Ce3Al (P63/mmc) / r2SCAN / B0: 37 GPa